First-principles data

Q: What does rev-vdW-DF2//r2SCAN+rVV10 give for the reaction Ru(CO)3(tmm·H)* + H2 → Ru(CO)2(tmm·H)(H2)* + CO on methylated amorphous SiO2 (a model of SiOCH), with 2.8 Si-CH3 and 1.4 OH per nm², carrying the product of O-H* + Ru(tmm)(CO)3 → O-Ru(CO)3(tmm·H)* (cell footprint 1.45 nm²) (remark: not checked against measurements; one patch of a glass that a learned potential made; the precursor's own reaction is doubtful; the slab may have a lower form)?
A: The reaction energy (from the separated reactants to the adsorbed products) is 1.00 eV, the reaction energy (from the separated reactants to the separated products) is 1.16 eV and the desorption energy of the gaseous product is 0.15 eV.